crystal	system	functional	remark	E_ads before reaction (negative = bound) [eV]	overall reaction energy ΔE (isolated reactants → isolated products) [eV]	energy of reaction ΔEr at the most favourable site studied (reactants and products both separated) [eV]	energy change on going from infinitely separated reactants to surface-bound products, before any desorb [eV]	desorption energy of the gas-phase product [eV]
α-cristobalite SiO₂(101) with a single-silanol density of 4.9 nm⁻²	reaction O-H* + Al(iBu)3 → O-Al(iBu)2* + isobutane (first ligand exchange), 1.63 nm² cell	r2SCAN+rVV10	not checked against measurements	-1.47	-2.66	-2.97	-2.98	0.33